[rev-vdW-DF2] Si(CH3)3(N(CH3)2) adsorbate on W(110): shortest bond from adsorbate N to surface W = 2.45 Å, C-N bond length within the adsorbate = 1.49 Å, N-Si bond length within the adsorbate = 1.85 Å, longest Si-C bond length within the adsorbate = 1.89 Å